Simulation summary

| Formula | Space group | Method | Result |
|---|---|---|---|
| MgCuAl4O8 | F-43m, cubic | SevenNet-0 (machine-learned potential) | shear modulus (Hill average) 72.36 GPa; Young's modulus (Hill average) 191.3 GPa; elastic constant C11 235.9 GPa; elastic constant C12 150.6 GPa; elastic constant C44 103.0 GPa |
| ZrReS4 | P-6m2, hexagonal | r2SCAN | net moment 0.06 μB per atom |